LAK on r²SCAN geometries run on amorphous indium gallium zinc oxide with an atomic ratio of In:Ga:Zn = 3:1:2, O atom (bonded to 2 In and 2 Zn; 2.82 Å from the defect) at an O vacancy holding one H (charge -1; as H on metal; the missing O was bonded to 3 In; nearest metals In at 1.9 Å, In at 2.2 Å, In at 2.2 Å, Zn at 3.5 Å and Zn at 3.5 Å) (remark: such values missed their lab check; a learned potential made the glass; it may ionize in a larger cell; metals trap two of the electrons, and in HSE06 such forms are almost never as stable as charge +1; includes a lasting rearrangement of the glass) finished: ¹⁷O NMR quadrupolar coupling parameter C_Q = 1.67 MHz
HSE06 on r²SCAN geometries run on amorphous In-Ga-Zn oxide (In:Ga:Zn = 1:1:4), O atom (bonded to 1 In, 1 Ga and 2 Zn; 2.73 Å from the defect) at an O vacancy (charge +2; the missing O was bonded to 1 In, 1 Ga and 2 Zn; nearest metals Zn at 2.1 Å, Zn at 2.3 Å, Ga at 2.3 Å, In at 2.6 Å and Ga at 2.9 Å) (remark: such values missed their lab check; a learned potential made the glass) finished: ¹⁷O NMR quadrupolar coupling parameter C_Q = -3.22 MHz
r2SCAN run on amorphous indium gallium oxide with an atomic In:Ga ratio of 3:1, O atom (bonded to 3 In and 1 Ga; 3.61 Å from the defect) at an O vacancy (charge +2; the missing O was bonded to 2 In and 2 Ga; nearest metals Ga at 2.3 Å, In at 2.3 Å, Ga at 2.4 Å, In at 2.6 Å and Ga at 3.4 Å) (remark: such values missed their lab check; a learned potential made the glass; includes a lasting rearrangement of the glass) finished: ¹⁷O NMR quadrupolar coupling parameter C_Q = -2.68 MHz, electric field gradient asymmetry parameter = 0.70
LAK on r²SCAN geometries run on amorphous gallium zinc oxide with an atomic Ga:Zn ratio of 1:1, O atom (bonded to 3 Ga; 2.94 Å from the defect) at interstitial H (charge -1; as H on metal; nearest metals Zn at 1.7 Å, Ga at 1.8 Å, Zn at 3.1 Å, Zn at 3.2 Å and Ga at 3.2 Å) (remark: such values missed their lab check; a learned potential made the glass; usually not the lowest form at this charge) finished: ¹⁷O NMR quadrupolar coupling parameter C_Q = 5.01 MHz